With r2SCAN, we obtain for oxygen-site nitrogen in anatase-type ZrO2 (1 in 20) a net spin magnetic moment per cell of 1 μB and a maximum local spin moment of 0.645 μB.